Calculated properties

Within r2SCAN meta-GGA, NaAlSe2 (I-42d, No. 122) is found to have a hole mass (harmonic mean over directions) of 0.640 m_e.
Within HSE06 hybrid DFT, MoPtAl (Cmmm, No. 65) is found to have an energy of formation of -0.5 eV per atom.
Within r2SCAN meta-GGA, LaFe2Sn (P6_3/mmc, No. 194) is found to have a density of states within about 0.2 eV of the Fermi level of 0.676 states/eV per atom, a spin polarisation near the Fermi level of -47.40 % and a largest spin moment on one atom of 2.667 μB.
PS3F (Pc, No. 7) was studied in rev-vdW-DF2, where its mean electron mass equals 1.42 electron masses.
Within DFT (PBEsol), Mn3N2 (I4/mmm, No. 139) (+3% [001] uniaxial strain) (remark: not the ground state) is found to have a mean transverse strain of -0.849 %.
delta′-Ti2N (+2.4% strain along [001], no Poisson relaxation) was studied in r2SCAN meta-GGA, where its density of states within about 0.2 eV of the Fermi level equals 0.408 states/eV per atom, its energy relative to the unstrained cell equals 6.447 meV/atom and its uniaxial stress, positive in tension equals 7.125 GPa.
FeCoPtPd (Pmmm, No. 47) was studied in PBEsol+SOC, where its net moment equals 1.4 μB per atom.
Within HSE06 hybrid DFT, CoAlSn (I4mm, No. 107) (remark: doubtful: it includes the strain energy of another functional's geometry) is found to have an energy of formation of 0.2 eV per atom.
Within optB88-vdW, MoSeTe (Pm) (remark: doubtful: it includes the strain energy of another functional's geometry) is found to have an energy of formation of -0.3 eV per atom.
Ti2W2Co2NiPt (Cmmm, No. 65) (+1% biaxial strain parallel to (001)) was studied in DFT-LDA, where its calculated band gap equals 0.0 eV.
MnRu2Li (R-3m, No. 166) (at a pressure of 12 GPa) was studied in PET-OMat-S (machine-learned potential), where its volume equals 12 Å³ per atom.
Mn2IrRu2PtAl2 (P-4m2, No. 115) was studied in SevenNet-0 (machine-learned potential), where its bulk modulus equals 226 GPa.
FeTe (Fm-3m, No. 225) was studied in r2SCAN meta-GGA (remark: not the ground state), where its net moment equals 1.8 μB per atom.
CsCl-type NiMn (+0.5% biaxial strain parallel to (001)) was studied in r2SCAN meta-GGA, where its mean in-plane stress, positive in tension equals 0.996 GPa.
Within r²SCAN-L, BaIn2B2O7 (Cmcm) is found to have a mean electron mass of 0.46 electron masses.
C3H6S (P2_1/c, No. 14) was studied in HSE06+D3(BJ), where its volume equals 10 Å³ per atom.